With DFT (PBE), we obtain for YSc3Al2N6 (Pmm2) (remark: doubtful) an electron band mass of 0.32 m₀. With DFT (PBEsol), we obtain for Ga3PAs2 (Cm) (uniaxially strained by -2% along [010]) a calculated electronic band gap of 0.5 eV. With DFT (PBE), we obtain for a sheet of BiSbSeTe2 a softest optical mode frequency at q = 0 (negative if unstable) of 38.08 cm⁻¹. With DFT (PBEsol), we obtain for SnCdSe2 (P4/mmm) a volumetric mass density of 6.709 g/cc, an avg. NN distance rNN of 2.885 Å, a lattice constant a of 4.085 Å, a c-axis lattice parameter of 5.770 Å and an avg. NN distance at the Cd site (6 neighbors) of 2.888 Å.